Computed values

Rb2TiBrI5 (space group I4mm), neutral I on the Br site, pure-element reservoirs, 36-atom supercell
functional: LAK
remark: doubtful: it includes the strain energy of another functional's geometry
formation energy E_f: 0.62 eV

Pt2Ni3B2 (space group C2/m), neutral B vacancy, 35-atom cell, from the pure elements
functional: HSE
remark: doubtful: it includes the strain energy of another functional's geometry
formation energy E_f: 1.54 eV

ordered Sn0.5Ge0.25Si0.25 (space group Ama2), neutral Ge-site vacancy, pure-element reservoirs, 32-atom supercell
functional: r²SCAN
formation energy E_f: 0.35 eV

CaCuSb (space group P63/mmc), neutral Sb-site vacancy, pure-element reservoirs, 24-atom supercell
functional: r²SCAN
formation energy E_f: 3.79 eV

TiMo2NbC4 (space group P-1), neutral Nb-on-Mo antisite, 32-atom cell, from the pure elements
functional: rev-vdW-DF2
remark: doubtful: it includes the strain energy of another functional's geometry
formation energy E_f: -1.20 eV

LaNiRuGe2 (space group I-4m2), neutral Ni on the Ru site, pure-element reservoirs, 25-atom supercell
functional: r²SCAN
formation energy E_f: 0.02 eV

Ga4Al4N5As3 (space group Cm), neutral Al vacancy (next to 2 N), 32-atom cell, from the pure elements
functional: GGA-PBEsol
formation energy E_f: 2.16 eV

Al7P4Sb3 (space group R3), neutral Sb-site vacancy, pure-element reservoirs, 42-atom supercell
functional: MACE-MPA-0+D3(BJ) (machine-learned potential)
formation energy E_f: 2.72 eV

YPt3Ni2 (space group P6/mmm), neutral interstitial H, pure-element reservoirs, 36-atom supercell
functional: vdW-DF-C09
remark: doubtful: it includes the strain energy of another functional's geometry
formation energy E_f: 0.28 eV

CoSb2O6 (space group P-31m), neutral Sb-site vacancy, pure-element reservoirs, 27-atom supercell
functional: GGA-PBEsol
remark: not the ground state
formation energy E_f: 6.06 eV

Ca2PtAu (space group Fm-3m), neutral Pt-site vacancy, pure-element reservoirs, 32-atom supercell
functional: GGA-PBEsol
formation energy E_f: 1.34 eV

Ba3Hf2MoO9 (space group P-3m1), neutral Ba-site vacancy (site 2 of 2), pure-element reservoirs, 30-atom supercell
functional: r2SCAN+D3(BJ)-ATM
formation energy E_f: 5.05 eV

Hf3Co4Si4 (space group Immm), neutral Co-site vacancy, pure-element reservoirs, 33-atom supercell
functional: GGA-PBEsol
formation energy E_f: 2.08 eV

Ba2V5O9 (space group P4/mmm), neutral Ba-site vacancy, pure-element reservoirs, 32-atom supercell
functional: GGA-PBEsol
formation energy E_f: 5.24 eV

ordered TiTa0.25Nb0.75C2 (space group C2/m), neutral Nb-site vacancy (site 1 of 2), pure-element reservoirs, 48-atom supercell
functional: r2SCAN+D3(BJ)-ATM
formation energy E_f: 5.98 eV

In2Al5Sb7 (space group I-4m2), neutral Sb on the In site, pure-element reservoirs, 28-atom supercell
functional: r2SCAN+D3(BJ)
remark: doubtful: it includes the strain energy of another functional's geometry
formation energy E_f: 1.88 eV